Simulation summary

Q: What does HSE06 give for W on Ga's site in α-Ga2O3 in R-3c (charge +3)?
A: The W self-force constant along the softest principal axis is 40.5 eV/Å², the intermediate principal on-site spring constant k_mid of tungsten is 47.5 eV/Å² and the on-site force constant of W along the stiffest direction is 47.5 eV/Å².